Calculated properties

With DFT (r2SCAN), we obtain for V2TiO6 (#136) a formation energy of -2.83 eV atom⁻¹.

With hybrid DFT (HSE06), we obtain for Ac2CaGeO6 (#148) a formation energy of -2.92 eV atom⁻¹.